Computed values

## (2,4-dimethylpentadienyl)(ethylcyclopentadienyl)ruthenium adsorbed on amorphous SiO2 with 2.1 OSiMe3 and 2.1 OH per nm², adsorbed as the whole molecule, 0.69 per square nanometre
RPBE-D3//r²SCAN+rVV10 results
remark: not checked against measurements; distant slab atoms move, so it may depend on the cell's size; one small patch, and a learned potential made the glass; the surface is metastable, as it has a lower form
adsorption energy E_ads (negative = exothermic): -0.74 eV